Calculated properties

Formula; Space group; System; Theory; Ionization potential [eV]
Al2SbP; I-42d; (110) surface, ending in Al over SbP, from the bulk band edges; r2SCAN+rVV10; 5.41